DFT results

compound; space group; system; method; remark; result
CaAu2In2; I4/mmm; -; PBEsol; -; volume 23 Å³/atom
monoclinic MgAs2P2; P21/c; -; r2SCAN; -; volume 22 Å³/atom
VFeSb; F-43m; -1.6% biaxial strain in the (001) plane; PBEsol; -; "energy relative to the unstrained cell 8.929 meV/atom; mean in-plane stress, positive in tension -5.782 GPa"
rhombohedral Zn3Ni3Ge; R-3m; -; PBEsol; -; formation energy -0.2 eV/atom
cubic IrKCs2O6; Fm-3m; -; PBEsol; -; bulk modulus 40 GPa
Mn2FeB2; Cmmm; -; optB88-vdW; doubtful: it includes the strain energy of another functional's geometry; formation energy -0.3 eV/atom
orthorhombic AlMgZr2; Pmmm; lattice fixed to that of Zr2ZnAl; PBEsol; -; resistivity at 300 K 26 μΩ cm
tetragonal KCsH2I4; I422; lattice fixed to that of CsRbH2I4; HSE06; -; theoretical band gap 4.6 eV